BaPt₄Pd₈ (C2/m, No. 12), neutral vacant palladium site (10-fold site), 26 atoms per supercell, pure elements as reference by HSE06 (remark: doubtful: it includes the strain energy of another functional's geometry) => formation energy E_f 1.15 eV
FeCoAl₂ (P4/mmm, No. 123), biaxially strained by +2.25% in the (001) plane by PBEsol+DMFT => largest persistent d-electron local moment in the paramagnet 0.526 Bohr magnetons, largest instantaneous d-shell magnetic moment 1.698 Bohr magnetons
anatase TiO₂(101), 14.0 Å thick film by r²SCAN => surface energy 0.67 J/m²; vs expt.: TiO2 (anatase, I41/amd): mean surface energy = 0.7 J/m²
TiNbW₄N₆ (Pmm2, No. 25) by v2-sregTM => electronic DOS in a window of about ±0.4 eV centered on the Fermi energy 0.426 states/eV per atom